At the PET-OMAD-S (machine-learned potential) level, B₄P₂BiSb in #156 (remark: without LO-TO splitting) shows a maximum zone-center phonon frequency (no LO-TO splitting) of 761 cm⁻¹. At the PET-OMat-S (machine-learned potential) level, AgCd in Pm-3m (+1.5% biaxial strain in the (001) plane) (remark: without LO-TO splitting) shows a maximum zone-center phonon frequency (no LO-TO splitting) of 122 cm⁻¹. According to PET-OMat-S (machine-learned potential), Au₄Pd₄Mg in #139 (remark: without LO-TO splitting) has a maximum zone-center phonon frequency (no LO-TO splitting) of 223 cm⁻¹. According to PBEsol, YLuLa2O6 in P-3m1 (remark: without LO-TO splitting) has a maximum zone-center phonon frequency (no LO-TO splitting) of 573 cm⁻¹. At the rVV10 level, C₂₄H₁₅F₆O₈NS₈ in #2 (remark: without LO-TO splitting) shows a maximum zone-center phonon frequency (no LO-TO splitting) of 3154 cm⁻¹. At the HSE06 level, GaMnPdHf in #216 (remark: without LO-TO splitting) shows a maximum zone-center phonon frequency (no LO-TO splitting) of 231 cm⁻¹. According to r2SCAN, Hg₃Be₂SSe₄ in #119 (remark: without LO-TO splitting) has a maximum zone-center phonon frequency (no LO-TO splitting) of 503 cm⁻¹. According to PET-OMat-S+D3(BJ) (machine-learned potential), C₂₀H₁₀N₄S₂ in #2 (remark: without LO-TO splitting) has a maximum zone-center phonon frequency (no LO-TO splitting) of 3172 cm⁻¹. At the MACE-MPA-0 (machine-learned potential) level, Sc3PtNi2 in P4/mmm (remark: without LO-TO splitting) shows a maximum zone-center phonon frequency (no LO-TO splitting) of 224 cm⁻¹. At the HSE12 level, FeSc₂Mg in #123 (+2% equibiaxial strain in (001), other strain components zero) (remark: without LO-TO splitting) shows a maximum zone-center phonon frequency (no LO-TO splitting) of 291 cm⁻¹. At the PBEsol level, Rh₃Mn₂Sb in #164 (remark: without LO-TO splitting) shows a maximum zone-center phonon frequency (no LO-TO splitting) of 228 cm⁻¹. At the PET-MAD-S 1.6 (machine-learned potential) level, Ba6CdAu in I4/mmm (remark: without LO-TO splitting) shows a maximum zone-center phonon frequency (no LO-TO splitting) of 101 cm⁻¹. According to PET-OMat-S (machine-learned potential), Cu₅In₄Co in #156 (remark: without LO-TO splitting) has a maximum zone-center phonon frequency (no LO-TO splitting) of 243 cm⁻¹. According to rVV10, C₂₀H₁₄N₂S₆ in #14 (at 3 GPa) (remark: doubtful: the cell isn't fully relaxed; without LO-TO splitting) has a maximum zone-center phonon frequency (no LO-TO splitting) of 3130 cm⁻¹. According to r2SCAN, Ti₃Te₄ in #148 (remark: without LO-TO splitting) has a maximum zone-center phonon frequency (no LO-TO splitting) of 287 cm⁻¹. According to WC, Ti3Pb in Pm-3m (remark: without LO-TO splitting) has a maximum zone-center phonon frequency (no LO-TO splitting) of 241 cm⁻¹.